First-principles data

Si3N4 on the polar planes of GaN, N atom (bonded to 4 Si at 1.85 to 2.07 Å; 3.2 Å from the defect's centre; 5.5 Å into the amorphous Si3N4 from the interface at the N face (000-1) of GaN) at an N vacancy (charge +3; 3.7 Å into the amorphous Si3N4 from the interface at the Ga face (0001) of GaN) in a stack by PBEsol ΔSCF on HSE06 geometries (remark: atoms' shifts narrowly missed their lab check; one small model of the interface; includes a wider rearrangement of the stack; a bond of the stack has broken; a lower structure may be missing) → change in the same atom's N 1s binding energy on introducing the defect 2.07 eV, N 1s ΔBE, initial-state part (with defect minus without, same atom) 2.51 eV, final-state relaxation contribution to the N 1s BE shift vs. the same atom with no defect -0.44 eV
hexagonal La2O3 (space group P-3m1), N on O's site next to Si on La's site, charge 0, on the O site with 4 La at 2.37 to 2.45 Å, atom: N with 1 Si at 1.71 Å and 3 La at 2.50 to 2.62 Å, part of the defect by PBEsol ΔSCF on r2SCAN geometries (remark: such values missed their lab check) → N 1s XPS chemical shift vs. N on the O site (q = -1) 0.64 eV
bare Mo(110), N atom (in C4H12N2Ti; bonded to 2 C and Ti, and to Mo of the surface) of the adsorbed product of the step Ti(NMe2)3* → Ti(NMe2)2* + NMe2* (earlier: Ti(NMe2)4 dissociates at its bond to NMe2), coverage 0.89 per nm² by RPBE ΔSCF on r2SCAN+rVV10 geometries (remark: not checked against measurements; the product may have lower forms) → N 1s BE shift vs. N bonded to 2 C and Ti in Ti(NMe2)4(g) (adsorbate-free surface WF added) 0.23 eV
OH-terminated amorphous InGaZnO4 (6.9 OH nm⁻²), N atom (in C4H12N2Sn; bonded to 2 C and Sn; one of 2 alike) of the adsorbed product of the step O-H* + O-Sn(NMe2)3* → (O)2Sn(NMe2)2* + HNMe2 (earlier: Sn(NMe2)4 binds at O-H and loses NMe2 as HNMe2), adsorption density 0.86 nm⁻² by r2SCAN ΔSCF on r2SCAN+rVV10 geometries (remark: not checked against measurements; one small patch, and a learned potential made the glass; the surface is metastable, as it has a lower form; the product may have lower forms) → N 1s core-level shift relative to N bonded to 2 C and Sn in gas-phase Sn(NMe2)4 -1.00 eV, N 1s BE shift (initial-state only, vs. N bound to 2 C and Sn in TDMASn gas) -0.26 eV, ΔEFS, final-state part of the N 1s CLS referenced to N bound to 2 C and Sn in gaseous Sn(N(CH3)2)4 -0.74 eV
bare m-HfO2(-111) surface, N atom (in C8H24N4Ta; bonded to 2 C and Ta; N-C 1.46 Å, N-Ta 1.99 Å) of the adsorbed product of the step Ta(NMe2)5 → Ta(NMe2)4* + NMe2*, adsorption density 0.76 nm⁻² by HSE06 ΔSCF on r2SCAN+rVV10 geometries (remark: not checked against measurements; the product may have lower forms) → N 1s core-level shift vs. N bonded to 2 C and Ta in gas-phase Ta(NMe2)5, averaged over 5 such atoms 0.91 eV
SiO2 on the polar faces of Al0.25Ga0.75N, N atom (bonded to 1 Al at 1.88 Å and 3 Ga at 1.92 to 1.95 Å; 3.4 Å from the defect's centre; 3.9 Å into the Al0.25Ga0.75N from the interface at the metal face (0001) of Al0.25Ga0.75N) at a Ga dangling bond (backed by three N) with Si in place of the Ga (charge 0; 0.5 Å into the Al0.25Ga0.75N from the interface at the metal face (0001) of Al0.25Ga0.75N) in a stack by r2SCAN ΔSCF on HSE06 geometries (remark: atoms' shifts narrowly missed their lab check; one small model of the interface) → change in the same atom's N 1s binding energy on introducing the defect -0.04 eV
Al2SiO5 film on the GaN(0001) substrate, N atom (bonded to 4 Ga at 1.89 to 2.04 Å; 1.9 Å from the defect's centre; 1.5 Å into the GaN from the interface at the Ga face (0001) of GaN) at a Ga dangling bond (backed by three N) (charge +1; 1.2 Å into the GaN from the interface at the Ga face (0001) of GaN) in a stack by HSE06 ΔSCF (remark: atoms' shifts narrowly missed their lab check; one small model of the interface) → N 1s CLS vs. the mean BE in the defect-free GaN interior 1.05 eV
beta-Si3N4 (0001) (clean surface), N atom (bonded to 2 C and Ti) of intact adsorbed Ti(NMe2)4, adsorption density 0.67 nm⁻² by r2SCAN ΔSCF on r2SCAN+rVV10 geometries (remark: not checked against measurements; the surface is metastable, as it has a lower form; at best metastable, as a reacted form is lower; less sure, as electrons probably drifted into a level that the hole pulls down) → N 1s CLS vs. N bonded to 2 C and Ti in gaseous tetrakis(dimethylamido)titanium(IV) 2.06 eV, final-state (screening) part of the N 1s shift (relative to N bonded to 2 C and Ti in gaseous Ti(NMe2)4) -1.24 eV
Si3N4 on the polar planes of Al0.25Ga0.75N, N atom (bonded to 4 Si at 1.73 to 1.93 Å; 5.0 Å from the defect's centre; 5.5 Å into the amorphous Si3N4 from the interface at the metal face (0001) of Al0.25Ga0.75N) at an N vacancy (charge +3; 3.7 Å into the amorphous Si3N4 from the interface at the N face (000-1) of Al0.25Ga0.75N) in a stack by PBEsol ΔSCF on HSE06 geometries (remark: atoms' shifts narrowly missed their lab check; one small model of the interface; includes a wider rearrangement of the stack; atoms move off their sites; a bond of the stack has broken) → change in the same atom's N 1s binding energy on introducing the defect 2.35 eV, N 1s ΔBE, initial-state part (with defect minus without, same atom) 2.60 eV, final-state relaxation contribution to the N 1s BE shift vs. the same atom with no defect -0.25 eV
bare Al(111), N atom (bonded to 2 C and Zr; one of 2 alike) of intact adsorbed Zr(NMe2)4, coverage 0.91 per nm² by r2SCAN ΔSCF on r2SCAN+rVV10 geometries (remark: not checked against measurements; the hole is probably overscreened in this small cell; a charge-transfer final state, so the main line may lie higher) → N 1s XPS chemical shift vs. N bonded to 2 C and Zr in gas-phase Zr[N(CH3)2]4 (adsorbate-free surface work function added) -0.32 eV, final-state (screening) part of the N 1s shift (relative to N bonded to 2 C and Zr in gaseous Zr(NMe2)4, after adding the adsorbate-free surface's work function) -1.77 eV
clean (100) surface of copper, N atom (in H8NSi3; bonded to 3 Si, and to Cu of the surface) of reacted trisilylamine (split into H8NSi3 (on Cu) and H (on Cu)), adsorption density 0.99 nm⁻² by RPBE ΔSCF on r2SCAN+rVV10 geometries (remark: not checked against measurements; other products may be lower) → work-function-corrected N 1s binding energy shift vs. N with 3 bonded Si neighbours in SiH3(NSi2H6) vapour (Φ of the adsorbate-free surface added) -1.56 eV
bare Pt(111), N atom (in C2H6N; bonded to 2 C, and to 2 Pt of the surface) of the adsorbed product of the step Hf(NMe2)4 → Hf(NMe2)3* + NMe2*, coverage 0.94 per nm² by RPBE ΔSCF on r2SCAN+rVV10 geometries (remark: not checked against measurements; the program warned about the relaxation's electronic state; the product may have lower forms) → N 1s CLS (reference: N bonded to 2 C and Hf in gaseous Hf(NMe2)4, adsorbate-free surface WF added) 1.27 eV
epitaxial Al0.25Ga0.75N constrained to the in-plane lattice of its GaN(0001) substrate, N atom (bonded to 4 Ga at 1.86 to 2.01 Å; 3.2 Å from the defect's centre; 6.1 Å into the GaN from the interface at the N face (000-1) of GaN) at an N vacancy (charge +3; 6.2 Å into the GaN from the interface at the N face (000-1) of GaN) in a stack by PBEsol ΔSCF on HSE06 geometries (remark: atoms' shifts narrowly missed their lab check; one small model of the interface; the alloy is an ordered stand-in) → change in the same atom's N 1s binding energy on introducing the defect 1.13 eV, N 1s ΔBE, initial-state part (with defect minus without, same atom) 1.27 eV, final-state relaxation contribution to the N 1s BE shift vs. the same atom with no defect -0.14 eV
OH-terminated amorphous SiO2 (4.1 OH nm⁻²), N atom (in C10H31N5Ta; bonded to H, 2 C and Ta) of reacted Ta(NMe2)5 (turned into C10H31N5Ta (with H from the slab, on O)), adsorption density 0.69 nm⁻² by HSE06 ΔSCF on r2SCAN+rVV10 geometries (remark: not checked against measurements; one small patch, and a learned potential made the glass; the surface is metastable, as it has a lower form; other products may be lower) → N 1s core-level shift vs. N bonded to 2 C and Ta in gas-phase Ta(NMe2)5, averaged over 5 such atoms 2.07 eV
GaN, (Ge_{Ga} + Be_{Ga}) complex, charge 0, atom: N with 1 Ge at 1.86 Å, 1 Be at 1.93 Å and 2 Ga at 1.97 Å, 1.9 Å from the defect by r2SCAN ΔSCF (remark: such values missed their lab check) → ΔBE(N 1s) vs. defect-free bulk 0.14 eV, N 1s BE shift due to initial-state effects, relative to the perfect lattice 0.12 eV, screening contribution to the N 1s binding-energy shift with respect to the pristine crystal 0.02 eV
bare m-ZrO2(-111) surface, N atom (bonded to N) of intact adsorbed N2O, adsorption density 0.75 nm⁻² by r2SCAN ΔSCF on r2SCAN+rVV10 geometries (remark: not checked against measurements; less sure, as electrons probably drifted into a level that the hole pulls down) → N 1s core-level shift with respect to N bound to another N in gaseous N2O -1.22 eV, final-state contribution ΔE_final to the N 1s BE shift from N bonded to a neighboring N in gaseous N2O -2.08 eV